Computed values

Compound & Symmetry & System & Method & Remark & Density of states within about 0.4 eV of the Fermi level [states/eV per atom] \\
\hline
hexagonal Cu$_6$InSn & P-6m2, hexagonal & Ni$_{\mathrm{Cu}}$ (site 2 of 2), 1/18 substitution & DFT-PBEsol & doubtful & 0.305 \\
triclinic Pd$_8$Cd$_3$Ga & P1, triclinic & - & optPBE-vdW & - & 0.385 \\